Simulation summary

1. Sr2Zn6Ga3(10-10) surface (P-62m), film 6.7 angstroms in thickness: r²SCAN+D3(BJ)-ATM (remark: doubtful) N(E) within ~0.2 eV of EF 0.489 states/eV per atom
2. Y3IrAu2In3 (P-62m), (10-10) surface, 19.8 Å film: PBEsol N(E) within ~0.2 eV of EF 0.753 states/eV per atom